Computed values

[r2SCAN+rVV10 + harmonic transition-state theory on rescaled r2SCAN geometries and vibrations] rhodium silicide (RhSi) (space group Pnma, orthorhombic), Iᵢ diffusion, I on the Si site with that Si atom displaced, slowest direction, along [100] (remark: not checked against measurements; the lowest interstitial has a host atom off its site, which may take a high barrier to reach; the small cell strains the interstitial, raising its energy; the small cell strains the saddle, raising its energy; one saddle of the network is mostly a move of host atoms, with an assumed prefactor; a lower path may have been missed; most of the impurity would be trapped at vacancies, so a measured diffusivity would be lower): log10 of the diffusivity in m²/s (100 °C) = -50.1, log10 of the diffusivity in m²/s (400 °C) = -30.7, log10 of the diffusivity in m²/s (800 °C) = -21.7, activation energy of diffusion (Arrhenius slope at 400 °C) = 3.23 eV, log10 of the diffusion prefactor D0 in m²/s (400 °C) = -6.5